DFT results

| compound | symmetry | case | functional | result |
|---|---|---|---|---|
| V3MoCo3Al | P-6m2 | - | RPA@r²SCAN | formation enthalpy 0.10 eV/atom |
| CoPtBr6 | C2/m | (001)-layered antiferromagnetic order | DFT-HSE06 | calculated bandgap 2.38 eV |